Calculated properties

AM05 predicts that beta1-AlCu3 (space group Fm-3m, #225) has a D(E) averaged from about 0.4 eV below to about 0.4 eV above EF of 0.273 states/eV per atom.

HISS+SOC predicts that a (110)-oriented Ga2InSb3 surface (space group Cmc21, #36) (film 8.6 angstroms in thickness) has a calculated band gap of 1.45 eV.

DFT (r2SCAN) predicts that GaAsS3Se (space group P1, #1) has an a of 5.677 Å, a unit-cell parameter b of 5.791 Å and a c lattice constant of 6.075 Å.

HSE12 gives v_Br^× in a sheet of ScOBr (scandium oxybromide) (24-atom simulation cell) a calculated widest DOS gap near the Fermi level EF of 3.462 eV, a calculated E_gap (HOMO-LUMO) of 1.573 eV, a net spin magnetic moment per cell of 1 Bohr magnetons and a highest spin moment of any atom of 0.124 Bohr magnetons.

hybrid DFT (HSE06) predicts that a (010)-oriented Zn2HgSSe2 surface (space group Imm2, #44) (film 8.1 angstroms in thickness) has an electron affinity of 4.01 eV.

DFT (r2SCAN) gives v_In^× in InFe4Ta (space group F-43m, #216) (pure-element reservoirs, 24-atom supercell) an E_f of 3.23 eV.

DFT (PBEsol) gives a (010)-oriented BiIn3Te surface (space group P21/m, #11) (film 7.1 angstroms in thickness) a mean nearest-neighbour (NN) spacing of 2.941 Å, a film thickness (nucleus to nucleus) of 5.082 Å and a minimum distance between any two atoms of 2.826 Å.

DFT (r2SCAN) gives a (010)-oriented Mo4W3Ta surface (space group Immm, #71) (film 11.2 angstroms in thickness) a mean nearest-neighbour (NN) spacing of 2.693 Å, a film thickness (nucleus to nucleus) of 9.029 Å and a minimum distance between any two atoms of 2.663 Å.

DFT (r2SCAN) predicts that the (010) surface of Al2Te3 (aluminum telluride) (space group Cc, #9) (film 12.7 angstroms in thickness) has an electron affinity of 3.88 eV.

DFT-LDA predicts that Ru_Co (next to 2 Co and 10 Cu) in Cu5PtCo2 (space group Cmmm, #65) (1-in-8 replacement) (remark: doubtful: it includes the strain energy of another functional's geometry) has a substitutional energy of 0.52 eV.

optPBE-vdW gives Fe_Mn in MnCoO3 (space group R-3, #148) (1-in-8 replacement) a net spin magnetic moment per cell of 0.999 Bohr magnetons and a highest spin moment of any atom of 3.284 Bohr magnetons.

DFT (r2SCAN) gives a (110)-oriented Nb3Ti2N5 surface (space group I4/mmm, #139) (film 4.3 angstroms in thickness) a mean nearest-neighbour (NN) spacing of 2.116 Å, a film thickness (nucleus to nucleus) of 2.462 Å and a minimum distance between any two atoms of 2.045 Å.

DFT (r2SCAN) gives Si_Al (site 3 of 4) in Al2Cu3Ni (space group P3m1, #156) (with 25% silicon) an a of 2.655 Å, a c lattice constant of 24.19 Å, a mean dopant-site bond length (CN = 12) of 2.626 Å and a relative variation of the volume per atom of -1.310 %.

SCAN+rVV10 gives TiBi (space group P4/nmm) a mean atomic volume of 23.6 Å³ per atom.

rev-vdW-DF2 predicts that a neutral Se vacancy (site 1 of 3) in HfZrSe3Te (space group P-3m1) (36-atom cell, from the pure elements) (remark: doubtful: it includes the strain energy of another functional's geometry) has an E_f of 3.87 eV.

DFT (PBEsol) predicts that Fe_W in WO3 (tungsten trioxide) (space group P-421m, #113) (1-in-8 replacement) has a net spin magnetic moment per cell of 3.999 Bohr magnetons and a highest spin moment of any atom of 1.742 Bohr magnetons.

DFT (r2SCAN) gives a (100)-oriented NaCs3Te4 surface (space group Immm, #71) (film 8.6 angstroms in thickness) a mean nearest-neighbour (NN) spacing of 3.238 Å, a film thickness (nucleus to nucleus) of 7.000 Å and a minimum distance between any two atoms of 2.767 Å.

DFT (PBEsol) gives a (101)-oriented Al2Cu4Y surface (space group I4/mmm, #139) (film 11.9 angstroms in thickness) a surface energy per unit area of 1.63 J/m².

hybrid DFT (HSE06) predicts that Cd_Mg (next to 10 Al and 2 Mg) in Al13Mg3 (space group Amm2, #38) (1-in-6 replacement) has a D(E) averaged from about 0.4 eV below to about 0.4 eV above EF of 0.310 states/eV per atom.

rev-vdW-DF2 predicts that La_W in hexagonal tungsten carbide (space group P-6m2, #187) (1-in-18 replacement) (remark: doubtful: the average over energy may be far from the value at the Fermi level itself, and can even change the other way) has a D(E) averaged from about 0.4 eV below to about 0.4 eV above EF of 0.292 states/eV per atom.

WC gives Rh4WMo (space group P-1, #2) (remark: doubtful: it includes the strain energy of another functional's geometry) a mixing enthalpy with respect to Cmcm MoRh2 and Cmcm WRh2 of -0.899 meV atom⁻¹.

r2SCAN+rVV10 gives v_Zr^× (8-fold site) in Pb3Zr5As (space group P63/mcm, #193) (pure-element reservoirs, 36-atom supercell) an E_f of 2.41 eV.

DFT (r2SCAN) predicts that Va_V^× in VTaN (space group P3m1, #156) (27-atom simulation cell) has a D(E) averaged from about 0.4 eV below to about 0.4 eV above EF of 0.499 states/eV per atom.

hybrid DFT (HSE06) gives the (001) surface of Hf2Pt3 (space group I4/mmm) (14.6 Å film) a calculated band gap of 0.00 eV.